r²SCAN predicts that AuZr$_2$HfN (P4/mmm) has a transverse speed of sound in a polycrystal of 2.787 km/s and an elastic Debye temperature of 357.7 K. MACE-MPA-0 (machine-learned potential) gives InAu$_3$Pd$_3$Sb (Pm) a transverse speed of sound in a polycrystal of 1.173 km/s and an elastic Debye temperature of 151.4 K. PET-OMAD-S (machine-learned potential) predicts that HgCdSSe (Cm) has a transverse speed of sound in a polycrystal of 1.487 km/s and an elastic Debye temperature of 167.2 K. PET-OMat-S (machine-learned potential) predicts that Hf$_2$Sc$_5$LuN$_8$ (Immm) has a transverse speed of sound in a polycrystal of 4.574 km/s and an elastic Debye temperature of 660.7 K.